Computed values

formula; symmetry; system; method; remark; max. atomic spin moment ms [μ_B]
CrTi2ZrN4; R3m; (11-20) surface, 7.6 Å film; HISS; doubtful: the result may have an error that comes from the set-up or the analysis; 2.802